Relaxed structures from a DFT study of an adatom of Ta on free-standing monolayer 2H-MoS2

They can include metastable forms and reference structures, such as a clean host or a free molecule. Learned potentials proposed many of the starting structures, and made any amorphous part.

A slab (Mo36S72Ta, charge +1), relaxed in r2SCAN+rVV10:
109
Lattice="19.0338 0 0 -9.5169 16.4837 0 0 0 19" pbc="T T F"
S 4.764 4.58 7.148
S 3.173 7.326 7.147
S 6.349 7.323 7.144
S 4.758 10.073 7.147
S 7.932 10.067 7.147
S 0.033 1.814 7.156
S 3.173 1.846 7.159
S 6.353 1.834 7.151
S 9.538 1.834 7.17
S -1.614 4.616 7.153
S 1.588 4.574 7.158
S 7.941 4.577 7.153
S 11.119 4.569 7.179
S -3.18 7.316 7.175
S -0.001 7.329 7.157
S 9.523 7.318 7.153
S 12.697 7.306 7.17
S -4.76 10.067 7.156
S -1.589 10.071 7.153
S 1.586 10.073 7.15
S 11.105 10.065 7.151
S -6.349 12.819 7.152
S -3.174 12.822 7.15
S 0 12.824 7.153
S 3.169 12.82 7.157
S 6.35 12.821 7.158
S 9.505 12.813 7.159
S 7.963 15.548 7.155
S -7.929 15.567 7.159
S -4.759 15.573 7.152
S -1.582 15.572 7.156
S 1.591 15.58 7.175
S 4.712 15.573 7.153
S 15.836 1.846 7.25
S 12.767 1.865 7.273
S 14.285 4.494 7.273
Mo 3.174 0.005 8.713
Mo 6.345 0.003 8.708
Mo 9.514 -0.001 8.724
Mo 7.934 2.749 8.712
Mo -1.533 2.762 8.677
Mo 1.6 2.762 8.728
Mo 4.769 2.752 8.709
Mo 11.097 2.753 8.749
Mo 0.002 5.497 8.712
Mo 3.179 5.498 8.707
Mo 6.349 5.495 8.704
Mo 9.518 5.494 8.718
Mo 12.681 5.497 8.749
Mo -4.76 8.244 8.724
Mo -1.585 8.245 8.716
Mo 1.588 8.243 8.708
Mo 4.762 8.24 8.701
Mo 7.932 8.237 8.704
Mo 11.103 8.238 8.712
Mo -3.174 10.991 8.708
Mo -0.001 10.989 8.707
Mo 3.172 10.987 8.708
Mo 6.345 10.981 8.707
Mo 9.518 10.977 8.709
Mo 12.687 10.987 8.708
Mo -4.761 13.738 8.706
Mo -1.589 13.737 8.708
Mo 1.583 13.734 8.716
Mo 4.757 13.733 8.712
Mo 7.925 13.717 8.728
Mo 11.1 13.732 8.712
Mo 6.358 16.429 8.677
Mo -9.501 16.474 8.723
Mo -3.172 5.506 8.758
Mo 3.163 16.477 8.758
Mo 14.328 2.716 8.93
S 0.04 1.815 10.348
S 3.197 1.838 10.268
S 6.349 1.833 10.266
S 9.496 1.828 10.285
S 12.608 1.796 10.333
S -1.582 4.569 10.278
S 1.601 4.603 10.27
S 4.767 4.585 10.263
S 7.927 4.581 10.267
S 11.085 4.589 10.3
S 14.266 4.666 10.333
S 0.005 7.329 10.269
S 3.179 7.331 10.261
S 6.346 7.325 10.259
S 9.513 7.328 10.267
S 12.682 7.345 10.285
S -3.168 7.354 10.29
S -4.76 10.083 10.27
S -1.586 10.08 10.266
S 1.586 10.073 10.263
S 4.758 10.065 10.26
S 7.93 10.062 10.263
S 11.104 10.068 10.266
S -6.344 12.817 10.264
S -3.176 12.822 10.263
S -0.006 12.816 10.266
S 3.172 12.815 10.269
S 6.331 12.795 10.269
S 9.523 12.796 10.268
S 1.564 15.549 10.29
S 7.965 15.541 10.348
S -7.913 15.557 10.271
S -4.755 15.569 10.264
S -1.595 15.564 10.27
S 4.769 15.569 10.278
Ta 16.69 1.352 10.772
S 15.056 2.297 11.856

A slab (Mo36S72Ta, charge +1), relaxed in HSE06:
109
Lattice="18.902 0 0 -9.451 16.3696 0 0 0 19" pbc="T T F"
S 0.033 1.804 7.186
S 3.15 1.833 7.185
S 6.309 1.822 7.175
S 9.475 1.822 7.199
S 1.577 4.542 7.185
S 4.731 4.548 7.171
S 7.887 4.546 7.178
S 11.045 4.536 7.21
S -1.606 4.583 7.189
S -3.158 7.262 7.204
S -0.002 7.278 7.182
S 3.151 7.276 7.17
S 6.305 7.273 7.167
S 9.458 7.266 7.178
S 12.61 7.253 7.199
S -4.727 9.996 7.181
S -1.578 10.001 7.177
S 1.574 10.004 7.173
S 4.725 10.003 7.17
S 7.878 9.998 7.171
S 11.028 9.995 7.175
S -6.306 12.73 7.176
S -3.152 12.733 7.174
S 0.001 12.736 7.177
S 3.147 12.733 7.182
S 6.306 12.733 7.185
S 9.438 12.725 7.185
S 7.905 15.44 7.186
S -7.877 15.461 7.187
S -4.727 15.465 7.176
S -1.57 15.465 7.181
S 1.583 15.473 7.204
S 4.679 15.469 7.189
S 15.72 1.837 7.302
S 12.686 1.855 7.318
S 14.188 4.456 7.318
Mo 3.152 0.004 8.73
Mo 6.301 0.003 8.724
Mo 9.447 -0.001 8.743
Mo -1.515 2.743 8.708
Mo 1.59 2.743 8.748
Mo 4.736 2.733 8.725
Mo 7.878 2.73 8.73
Mo 0.004 5.461 8.733
Mo 3.158 5.461 8.723
Mo 6.305 5.457 8.719
Mo 9.452 5.456 8.737
Mo -4.726 8.189 8.743
Mo -1.574 8.19 8.734
Mo 1.577 8.187 8.723
Mo 4.729 8.183 8.715
Mo 7.877 8.181 8.72
Mo 11.026 8.182 8.73
Mo -3.152 10.916 8.724
Mo -0.001 10.914 8.722
Mo 3.15 10.91 8.723
Mo 6.301 10.904 8.723
Mo 9.452 10.902 8.725
Mo 12.599 10.912 8.725
Mo -4.728 13.643 8.721
Mo -1.578 13.642 8.724
Mo 1.571 13.638 8.734
Mo 4.724 13.635 8.733
Mo 7.87 13.621 8.748
Mo 11.023 13.637 8.73
Mo 6.318 16.31 8.709
Mo -9.436 16.361 8.745
Mo 11.018 2.734 8.775
Mo -3.148 5.472 8.786
Mo 12.592 5.46 8.775
Mo 3.138 16.36 8.786
Mo 14.226 2.7 8.979
S 3.177 1.825 10.278
S 6.304 1.82 10.274
S 9.425 1.815 10.298
S -1.563 4.545 10.296
S 7.87 4.55 10.276
S 1.593 4.574 10.28
S 4.735 4.553 10.271
S 11.003 4.56 10.316
S -3.144 7.312 10.304
S 0.007 7.282 10.279
S 3.158 7.281 10.267
S 6.302 7.275 10.266
S 9.445 7.279 10.276
S 12.592 7.3 10.298
S -4.727 10.016 10.279
S -1.574 10.013 10.274
S 1.575 10.004 10.27
S 4.724 9.994 10.267
S 7.875 9.992 10.271
S 11.027 10 10.275
S -6.299 12.729 10.272
S -3.154 12.734 10.271
S -0.008 12.726 10.274
S 3.148 12.722 10.279
S 6.286 12.703 10.28
S 9.459 12.706 10.278
S -7.856 15.449 10.281
S 1.547 15.436 10.304
S -4.722 15.46 10.272
S -1.586 15.455 10.279
S 4.734 15.451 10.296
S 0.047 1.8 10.362
S 12.504 1.775 10.356
S 14.166 4.653 10.356
S 7.915 15.429 10.362
Ta 16.567 1.348 10.799
S 14.911 2.304 11.833

A slab (Mo36S72Ta, net moment 1 μB), relaxed in HSE06:
109
Lattice="18.902 0 0 -9.451 16.3696 0 0 0 19" pbc="T T F"
S -0.007 1.879 6.799
S 6.236 12.692 6.798
S 9.494 12.689 6.829
S -7.826 15.429 6.83
S 7.89 15.442 6.807
S 3.168 1.804 6.868
S 6.316 1.806 6.887
S 9.466 1.804 6.892
S 12.616 1.8 6.886
S 15.76 1.775 6.867
S 4.736 4.535 6.876
S 7.89 4.529 6.887
S 11.038 4.526 6.892
S 14.181 4.524 6.885
S -1.584 4.554 6.863
S 1.582 4.556 6.859
S -3.158 7.27 6.883
S -0.007 7.275 6.871
S 3.149 7.266 6.87
S 6.307 7.257 6.876
S 9.461 7.253 6.887
S 12.603 7.257 6.893
S -4.733 9.994 6.891
S -1.586 10 6.883
S 1.563 9.995 6.871
S 4.713 9.978 6.859
S 7.889 9.98 6.868
S 11.017 9.983 6.892
S -6.295 12.719 6.883
S -3.155 12.728 6.891
S -0.009 12.726 6.883
S 3.131 12.721 6.863
S -4.721 15.464 6.892
S -1.567 15.453 6.893
S 1.589 15.452 6.885
S 4.759 15.46 6.867
Mo 0.033 0.029 8.291
Mo 7.858 13.583 8.29
Mo 3.144 0.004 8.427
Mo -1.57 2.72 8.394
Mo 1.579 2.727 8.389
Mo 4.733 2.719 8.426
Mo 7.887 2.714 8.438
Mo 11.043 2.708 8.439
Mo 14.198 2.697 8.426
Mo 3.153 5.448 8.417
Mo 6.308 5.442 8.427
Mo 9.46 5.438 8.438
Mo 12.611 5.435 8.439
Mo 15.753 5.447 8.425
Mo 0 5.452 8.411
Mo -1.579 8.178 8.427
Mo 1.572 8.176 8.418
Mo 4.725 8.171 8.417
Mo 7.879 8.168 8.426
Mo 11.027 8.167 8.441
Mo 14.174 8.174 8.438
Mo -3.158 10.907 8.436
Mo -0.005 10.905 8.427
Mo 3.146 10.9 8.411
Mo 6.295 10.896 8.389
Mo 9.435 10.901 8.426
Mo 12.592 10.905 8.437
Mo -4.732 13.639 8.437
Mo -1.576 13.634 8.438
Mo 1.575 13.63 8.425
Mo 4.727 13.625 8.394
Mo 11.023 13.633 8.406
Mo 6.373 16.318 8.411
Mo -3.143 16.362 8.441
Mo 0.015 16.357 8.439
Mo 3.18 16.352 8.426
S -0.016 1.789 9.918
S 6.31 12.746 9.917
S 3.141 1.83 9.96
S 6.305 1.813 9.984
S 9.466 1.803 9.987
S 12.63 1.792 9.981
S 15.802 1.761 9.955
S -1.57 4.53 9.956
S 1.572 4.531 9.955
S 4.726 4.54 9.97
S 7.88 4.534 9.983
S 11.038 4.527 9.987
S 14.195 4.516 9.978
S -3.148 7.263 9.978
S 0.001 7.264 9.967
S 3.149 7.266 9.965
S 6.298 7.263 9.97
S 9.449 7.259 9.984
S 12.606 7.255 9.987
S -4.732 9.996 9.985
S -1.577 9.995 9.978
S 1.577 9.994 9.967
S 4.729 9.999 9.955
S 7.853 9.991 9.96
S 11.013 9.992 9.979
S -6.315 12.73 9.973
S -3.156 12.727 9.985
S 0.003 12.721 9.978
S 3.159 12.721 9.956
S 9.426 12.772 10
S -7.932 15.446 10.001
S 1.602 15.444 9.978
S 4.792 15.43 9.955
S -4.731 15.462 9.979
S -1.564 15.451 9.987
Ta 8.534 15.068 10.427
S 7.455 15.692 12.202

A slab (Mo36S72Ta, net moment 5 μB), relaxed in HSE06:
109
Lattice="18.902 0 0 -9.451 16.3696 0 0 0 19" pbc="T T F"
S 0 1.809 7.227
S 3.149 1.816 7.214
S 6.3 1.818 7.204
S 9.452 1.818 7.204
S 12.604 1.815 7.215
S 15.753 1.808 7.228
S -1.575 4.539 7.213
S 1.575 4.546 7.207
S 4.725 4.547 7.205
S 7.876 4.548 7.204
S 11.027 4.547 7.205
S 14.178 4.545 7.208
S -3.15 7.275 7.206
S 0.001 7.275 7.206
S 3.151 7.277 7.207
S 6.303 7.278 7.214
S 9.45 7.278 7.214
S 12.601 7.277 7.208
S -4.732 10.008 7.213
S -1.575 10.004 7.206
S 1.582 10.008 7.213
S 4.734 10.008 7.227
S 7.876 10.004 7.238
S 11.018 10.009 7.228
S -6.309 12.737 7.227
S -3.152 12.732 7.208
S 0.002 12.732 7.208
S 3.16 12.737 7.228
S -7.877 15.459 7.238
S -4.729 15.46 7.214
S -1.575 15.46 7.205
S 1.579 15.46 7.214
S 4.728 15.459 7.239
S 6.318 12.741 7.288
S 9.435 12.741 7.288
S 7.876 15.44 7.288
Mo 0.024 0.009 8.793
Mo 3.158 0.005 8.772
Mo 6.303 0.001 8.754
Mo 9.449 0.001 8.754
Mo 12.594 0.005 8.772
Mo 15.729 0.008 8.794
Mo -1.574 2.729 8.773
Mo 1.579 2.735 8.763
Mo 4.728 2.73 8.754
Mo 7.876 2.728 8.75
Mo 11.025 2.73 8.754
Mo 14.174 2.735 8.763
Mo -3.15 5.458 8.755
Mo 0 5.458 8.755
Mo 3.15 5.457 8.753
Mo 6.301 5.453 8.754
Mo 9.452 5.453 8.754
Mo 12.602 5.457 8.754
Mo -4.724 8.184 8.755
Mo -1.575 8.185 8.752
Mo 1.574 8.184 8.755
Mo 4.722 8.178 8.763
Mo 7.876 8.174 8.772
Mo 11.031 8.178 8.763
Mo -6.3 10.913 8.773
Mo -3.149 10.913 8.755
Mo -0.001 10.912 8.755
Mo 3.15 10.913 8.773
Mo 6.305 10.887 8.793
Mo 9.447 10.888 8.793
Mo -4.718 13.641 8.763
Mo -1.575 13.641 8.754
Mo 1.568 13.641 8.763
Mo 7.877 13.641 8.838
Mo -7.856 13.657 8.793
Mo 4.707 13.657 8.794
S 0.012 1.845 10.324
S 3.16 1.83 10.31
S 6.304 1.821 10.3
S 9.448 1.821 10.3
S 12.593 1.83 10.31
S 15.741 1.845 10.324
S 4.726 4.547 10.301
S 7.876 4.543 10.3
S 11.026 4.547 10.301
S -1.575 4.556 10.308
S 1.577 4.555 10.305
S 14.175 4.555 10.305
S -3.148 7.276 10.302
S -0.001 7.276 10.302
S 3.144 7.269 10.305
S 6.296 7.261 10.31
S 9.456 7.261 10.31
S 12.608 7.269 10.305
S -4.717 9.999 10.308
S -1.575 10.001 10.302
S 1.568 9.999 10.307
S 4.709 9.98 10.324
S 7.876 9.972 10.341
S 11.043 9.98 10.324
S -6.272 12.729 10.324
S -3.142 12.729 10.305
S -0.008 12.729 10.305
S 3.123 12.729 10.324
S -7.849 15.476 10.342
S -4.711 15.463 10.31
S -1.575 15.46 10.301
S 1.561 15.463 10.31
S 4.7 15.475 10.342
S 6.218 12.683 10.447
S 9.538 12.681 10.452
S 7.877 15.559 10.451
Ta 7.879 13.641 11.796

A slab (Mo36S72Ta, charge -1), relaxed in r2SCAN+rVV10:
109
Lattice="19.0338 0 0 -9.5169 16.4837 0 0 0 19" pbc="T T F"
S 6.086 12.671 7.532
S 9.524 1.837 7.735
S 12.708 1.823 7.749
S 4.764 4.566 7.745
S 7.939 4.581 7.735
S 11.108 4.581 7.733
S 14.286 4.575 7.735
S -3.18 7.321 7.73
S -0.017 7.306 7.719
S 3.154 7.295 7.71
S 6.362 7.33 7.732
S 9.519 7.346 7.749
S 12.691 7.337 7.735
S 1.546 10.049 7.692
S 4.708 10.011 7.682
S -1.612 10.068 7.719
S -0.036 12.819 7.71
S 3.093 12.807 7.682
S -1.594 15.578 7.745
S 1.598 15.58 7.732
S 3.174 1.804 7.812
S 6.345 1.831 7.76
S 15.892 1.798 7.831
S -1.579 4.552 7.763
S 1.584 4.558 7.756
S -4.778 10.092 7.762
S 7.997 10.111 7.789
S 11.09 10.116 7.831
S -3.191 12.829 7.756
S -4.781 15.583 7.812
S 4.825 15.606 7.789
S 0.022 1.791 7.867
S 9.603 12.85 7.914
S -6.368 12.859 7.867
S 8 15.628 7.914
S -7.955 15.553 7.971
Mo 7.693 13.6 9.052
Mo 6.265 10.937 9.232
Mo 3.126 10.962 9.24
Mo 4.674 13.693 9.232
Mo 6.362 0.008 9.326
Mo 9.525 0.004 9.289
Mo 11.111 2.749 9.291
Mo 4.775 2.757 9.326
Mo 7.943 2.754 9.297
Mo 14.27 2.767 9.313
Mo -3.169 5.5 9.297
Mo 0 5.501 9.302
Mo 3.172 5.496 9.292
Mo 6.353 5.499 9.289
Mo 9.522 5.5 9.291
Mo 12.696 5.498 9.287
Mo -4.752 8.241 9.297
Mo -1.591 8.238 9.278
Mo 1.569 8.23 9.263
Mo 4.73 8.212 9.265
Mo 11.118 8.227 9.313
Mo 7.93 8.253 9.309
Mo -3.166 10.985 9.302
Mo -0.018 10.98 9.263
Mo -1.585 13.735 9.292
Mo 1.546 13.726 9.265
Mo 3.182 16.477 9.309
Mo 3.203 0.017 9.425
Mo 15.896 0.016 9.441
Mo -1.572 2.774 9.373
Mo 1.609 2.778 9.359
Mo -6.314 10.987 9.373
Mo 9.548 11.01 9.441
Mo -4.72 13.74 9.359
Mo 0.045 0.067 9.53
Mo -7.849 13.741 9.529
S 9.53 1.834 10.847
S 7.94 4.588 10.847
S 11.109 4.582 10.841
S -3.165 7.33 10.846
S -0.003 7.34 10.838
S 3.153 7.327 10.832
S 6.329 7.33 10.839
S 4.699 10.035 10.803
S -1.576 10.063 10.838
S 1.564 10.06 10.814
S 6.213 12.744 10.76
S -0.008 12.803 10.832
S 3.109 12.788 10.803
S 1.582 15.552 10.839
S 6.375 1.848 10.87
S 12.684 1.83 10.857
S 3.215 1.887 10.926
S 15.818 1.915 10.911
S -1.589 4.628 10.882
S 1.599 4.63 10.876
S 4.772 4.604 10.855
S 14.271 4.603 10.856
S 9.513 7.321 10.857
S 12.708 7.309 10.856
S -4.717 10.046 10.882
S 11.154 9.993 10.911
S 7.868 10.078 10.874
S -3.121 12.805 10.876
S 4.732 15.51 10.874
S -4.689 15.576 10.926
S -1.557 15.566 10.855
S 0.056 1.975 10.968
S -6.192 12.796 10.968
S -7.847 15.616 11.05
Ta 8.184 13.882 11.394
S 10.036 12.551 11.468
S 7.958 16.151 11.468

A slab (Mo36S72Ta, charge -1), relaxed in r2SCAN+rVV10:
109
Lattice="19.0338 0 0 -9.5169 16.4837 0 0 0 19" pbc="T T F"
S 12.693 1.832 7.442
S 14.276 4.602 7.443
S -0.019 12.809 7.446
S 1.587 15.564 7.444
S 0.026 1.834 7.524
S 3.17 1.811 7.535
S 6.334 1.833 7.491
S 9.509 1.835 7.455
S 15.876 1.866 7.453
S -1.572 4.585 7.471
S 1.596 4.574 7.5
S 4.761 4.577 7.504
S 7.924 4.586 7.49
S 11.094 4.59 7.463
S -3.176 7.338 7.461
S 0.005 7.325 7.471
S 3.182 7.321 7.501
S 6.36 7.338 7.534
S 9.501 7.342 7.522
S 12.678 7.345 7.478
S -4.786 10.09 7.501
S -1.597 10.072 7.462
S 1.589 10.06 7.473
S 4.771 10.051 7.526
S 6.307 12.729 7.515
S -3.195 12.822 7.48
S 3.152 12.791 7.456
S -4.781 15.574 7.525
S -1.601 15.57 7.465
S 4.768 15.562 7.458
S 7.991 15.65 7.511
S 7.964 10.097 7.633
S 11.059 10.112 7.601
S -6.402 12.841 7.603
S -7.937 15.527 7.634
S 9.43 12.87 7.844
Mo 6.353 0.002 9.047
Mo 12.69 0 9.001
Mo 15.854 0.045 9.002
Mo 7.935 2.744 9.031
Mo 11.107 2.745 9.002
Mo -1.584 2.771 9.041
Mo 14.27 2.775 8.994
Mo -3.173 5.505 9.012
Mo -0.001 5.506 9.037
Mo 9.519 5.485 9.045
Mo 12.694 5.496 9.013
Mo -4.752 8.241 9.033
Mo -1.587 8.243 9.019
Mo 1.577 8.238 9.037
Mo -3.168 10.985 9.034
Mo -0.009 10.985 9.014
Mo 3.154 10.977 9.043
Mo -1.586 13.732 9.016
Mo 1.561 13.727 8.997
Mo 4.718 13.721 9.005
Mo 0.003 16.481 9.004
Mo 3.188 0.004 9.125
Mo 0.042 0.065 9.146
Mo 4.765 2.75 9.064
Mo 1.593 2.767 9.08
Mo 3.173 5.494 9.057
Mo 6.345 5.487 9.063
Mo 4.746 8.227 9.08
Mo 7.935 8.224 9.123
Mo 11.114 8.216 9.075
Mo 6.312 10.919 9.147
Mo -6.323 10.976 9.12
Mo -4.733 13.739 9.078
Mo 7.652 13.902 9.081
Mo 9.527 10.939 9.246
Mo -7.887 13.752 9.247
S 12.695 1.831 10.548
S 1.59 15.564 10.55
S 6.367 1.832 10.602
S 9.535 1.822 10.565
S 3.191 1.862 10.644
S 15.83 1.864 10.565
S -1.599 4.603 10.585
S 1.58 4.608 10.614
S 4.76 4.578 10.617
S 7.942 4.559 10.601
S 11.12 4.559 10.572
S 14.277 4.585 10.564
S -3.165 7.322 10.577
S -0.013 7.334 10.59
S 3.145 7.318 10.615
S 6.328 7.294 10.643
S 9.539 7.279 10.637
S 12.719 7.292 10.595
S -4.711 10.046 10.62
S -1.579 10.069 10.578
S 1.56 10.073 10.587
S -3.129 12.811 10.598
S -0.004 12.817 10.567
S 3.131 12.832 10.568
S -4.708 15.573 10.639
S -1.561 15.563 10.575
S 4.74 15.58 10.58
S -0.001 1.92 10.653
S 4.684 10.03 10.654
S 7.908 10.015 10.729
S 11.185 9.96 10.686
S -6.209 12.806 10.687
S -7.896 15.616 10.731
S 6.183 12.723 10.779
S 7.931 15.764 10.775
S 10.066 12.496 11.252
Ta 8.161 13.61 11.558

A slab (Mo36S72Ta, charge -1, net moment 2 μB), relaxed in r2SCAN+rVV10:
109
Lattice="19.0338 0 0 -9.5169 16.4837 0 0 0 19" pbc="T T F"
S 3.108 12.78 6.749
S 0.02 1.836 6.815
S 3.198 1.823 6.845
S 12.709 1.8 6.831
S 15.863 1.899 6.773
S -1.574 4.599 6.825
S 1.603 4.579 6.836
S 14.276 4.597 6.834
S -3.171 7.336 6.842
S 0.006 7.326 6.838
S 3.186 7.314 6.841
S -1.591 10.07 6.841
S 1.579 10.052 6.824
S 4.777 10.054 6.829
S -0.013 12.812 6.828
S 6.406 12.782 6.791
S 7.977 15.547 6.809
S -7.886 15.553 6.827
S 1.628 15.569 6.826
S 4.792 15.557 6.776
S 6.373 1.821 6.858
S 9.545 1.817 6.856
S 4.782 4.567 6.852
S 7.954 4.564 6.862
S 11.119 4.563 6.857
S 6.366 7.31 6.855
S 9.53 7.316 6.866
S 12.69 7.333 6.858
S -4.759 10.076 6.857
S 7.936 10.061 6.861
S 11.102 10.077 6.869
S -6.336 12.816 6.862
S -3.169 12.817 6.853
S 9.525 12.823 6.865
S -4.731 15.561 6.856
S -1.558 15.564 6.852
Mo 4.744 13.665 8.241
Mo 15.894 0.052 8.288
Mo -9.475 16.475 8.338
Mo 1.598 2.746 8.383
Mo 4.779 2.738 8.407
Mo 7.959 2.731 8.415
Mo 11.138 2.72 8.403
Mo 14.29 2.75 8.372
Mo -1.586 2.761 8.366
Mo -3.161 5.503 8.389
Mo 0.011 5.495 8.39
Mo 3.187 5.486 8.398
Mo 6.363 5.482 8.413
Mo 9.537 5.479 8.418
Mo 12.7 5.495 8.405
Mo -4.752 8.244 8.41
Mo -1.58 8.242 8.397
Mo 1.594 8.236 8.391
Mo 4.768 8.229 8.398
Mo 7.941 8.231 8.418
Mo 11.109 8.242 8.42
Mo -6.338 10.99 8.419
Mo -3.166 10.987 8.407
Mo 0.004 10.981 8.386
Mo 3.172 10.978 8.358
Mo 6.335 10.978 8.396
Mo 9.512 10.994 8.421
Mo -7.919 13.741 8.413
Mo -4.746 13.732 8.414
Mo -1.574 13.729 8.401
Mo 1.597 13.723 8.362
Mo 7.915 13.743 8.4
Mo 3.257 16.435 8.374
Mo -6.324 16.476 8.403
Mo -3.144 16.474 8.412
Mo 0.044 16.467 8.401
S -0.003 1.816 9.914
S 3.178 1.829 9.95
S 12.756 1.766 9.936
S 15.853 1.825 9.908
S -1.579 4.573 9.939
S 1.593 4.569 9.947
S 14.292 4.572 9.942
S 0.01 7.323 9.949
S 1.6 10.077 9.937
S 4.741 10.066 9.939
S 0.022 12.815 9.937
S 3.195 12.848 9.892
S 1.677 15.539 9.935
S 6.366 1.821 9.967
S 9.559 1.807 9.964
S 4.769 4.568 9.961
S 7.951 4.563 9.971
S 11.133 4.552 9.965
S -3.16 7.323 9.956
S 3.178 7.318 9.95
S 6.349 7.316 9.966
S 9.529 7.314 9.974
S 12.7 7.322 9.968
S -4.748 10.072 9.969
S -1.572 10.071 9.954
S 7.921 10.071 9.964
S 11.103 10.078 9.975
S -6.337 12.824 9.971
S -3.156 12.817 9.965
S 6.315 12.848 9.98
S 9.509 12.839 9.96
S -7.933 15.579 9.953
S -4.739 15.565 9.966
S -1.545 15.556 9.961
S 7.773 15.556 10.076
Ta 5.391 15.125 10.407
S 4.41 15.778 12.251

A slab (Mo36S72Ta, charge -1, net moment 6 μB), relaxed in r2SCAN+rVV10:
109
Lattice="19.0338 0 0 -9.5169 16.4837 0 0 0 19" pbc="T T F"
S -0.002 1.822 7.222
S 3.168 1.827 7.208
S 6.343 1.83 7.197
S 9.519 1.83 7.197
S 12.694 1.827 7.208
S 15.865 1.823 7.221
S -1.586 4.573 7.206
S 1.584 4.578 7.201
S 4.758 4.58 7.198
S 7.931 4.581 7.197
S 11.104 4.579 7.198
S 14.278 4.578 7.201
S -3.172 7.326 7.198
S 0 7.326 7.198
S 3.173 7.329 7.202
S 6.346 7.332 7.209
S 9.516 7.332 7.208
S 12.69 7.329 7.201
S -4.764 10.076 7.206
S -1.586 10.073 7.199
S 1.592 10.076 7.207
S 4.765 10.08 7.224
S 7.93 10.078 7.234
S 11.096 10.079 7.222
S -6.353 12.823 7.222
S -3.174 12.819 7.201
S 0.003 12.819 7.202
S 3.181 12.822 7.223
S -7.936 15.565 7.233
S -4.765 15.566 7.208
S -1.586 15.566 7.198
S 1.592 15.566 7.208
S 4.763 15.565 7.235
S 6.359 12.828 7.287
S 9.501 12.829 7.287
S 7.93 15.551 7.286
Mo 0.022 0.012 8.798
Mo 3.178 0.003 8.772
Mo 6.346 0 8.754
Mo 9.515 -0.001 8.755
Mo 12.683 0.003 8.772
Mo 15.841 0.015 8.798
Mo 4.759 2.749 8.754
Mo 7.931 2.747 8.75
Mo 11.103 2.748 8.754
Mo -1.586 2.753 8.775
Mo 1.588 2.755 8.764
Mo 14.274 2.755 8.764
Mo -3.171 5.497 8.756
Mo -0.001 5.498 8.756
Mo 3.171 5.495 8.754
Mo 6.344 5.493 8.755
Mo 9.518 5.492 8.755
Mo 12.691 5.495 8.754
Mo -4.755 8.241 8.756
Mo -1.586 8.242 8.753
Mo 1.583 8.241 8.757
Mo 4.753 8.236 8.766
Mo 7.931 8.234 8.773
Mo 11.109 8.236 8.765
Mo -6.34 10.986 8.776
Mo -3.17 10.987 8.757
Mo -0.002 10.987 8.757
Mo 3.168 10.986 8.777
Mo 6.345 10.963 8.8
Mo 9.518 10.963 8.799
Mo -7.909 13.748 8.798
Mo -4.751 13.733 8.764
Mo -1.586 13.734 8.754
Mo 1.579 13.734 8.765
Mo 4.736 13.747 8.8
Mo 7.929 13.738 8.824
S 3.18 1.841 10.318
S 6.347 1.833 10.307
S 9.515 1.833 10.307
S 12.682 1.841 10.318
S 0.01 1.86 10.336
S 15.852 1.862 10.337
S -1.586 4.59 10.318
S 1.587 4.588 10.314
S 4.758 4.579 10.309
S 7.931 4.575 10.307
S 11.104 4.578 10.309
S 14.275 4.588 10.314
S -3.169 7.327 10.311
S -0.003 7.327 10.311
S 3.165 7.32 10.315
S 6.341 7.314 10.32
S 9.522 7.314 10.319
S 12.697 7.321 10.314
S 4.738 10.05 10.338
S 11.124 10.05 10.337
S -4.749 10.067 10.318
S -1.586 10.07 10.311
S 1.576 10.067 10.319
S -6.314 12.814 10.336
S -3.164 12.817 10.314
S -0.008 12.817 10.314
S 3.142 12.815 10.338
S -4.746 15.569 10.318
S -1.586 15.567 10.309
S 1.574 15.57 10.319
S 7.932 10.046 10.354
S -7.908 15.581 10.353
S 4.737 15.582 10.352
S 6.25 12.766 10.496
S 9.611 12.765 10.494
S 7.931 15.678 10.496
Ta 7.93 13.737 11.803
